First-principles data

- RuO4 adsorbed on hydroxylated β-Ga2O3(010), with 5.8 terminal OH and 5.8 bridging OH per nm², coverage 0.73 per nm², intact: ωB97M-V//r²SCAN+rVV10 (remark: not checked against measurements) ΔE_ads (negative means binding) -0.62 eV
- amorphous InGaZnO4 with 6.9 OH per nm², reaction O-H* + InEt3 → O-InEt2* + C2H6 (first ligand exchange), 1.16 nm² cell: transition-state theory on rev-vdW-DF2//r²SCAN+rVV10 (remark: r2SCAN+rVV10 missed its lab check on barriers; one patch of a glass that a learned potential made) log10 k for the surface reaction of the adsorbed reactant (k in s⁻¹, 100 °C) 9.9, log10 k for the surface reaction of the adsorbed reactant (k in s⁻¹, 200 °C) 10.4, log10 k for the surface reaction of the adsorbed reactant (k in s⁻¹, 300 °C) 10.8, log10 k for the surface reaction of the adsorbed reactant (k in s⁻¹, 400 °C) 11.0
- hafnon (HfSiO4), interstitial H atom adjacent to B replacing Si, charge 0, atom: B with 3 O at 1.39 to 1.41 Å, part of the defect: r2SCAN ground-state Bader charge of B 2.36 e
- ZrHfO4 in Pc, #7, interstitial H atom adjacent to Sc replacing Hf, net magnetization 1 μB (q = +1), 0 μB (q = 0), metastable geometry for q = +1: r2SCAN (remark: one charge would lose its carrier to a band; the host itself traps this carrier about as well; this method missed its lab check) (+/0) donor level above the valence band -0.14 eV, (+/0) donor level below the conduction band 4.61 eV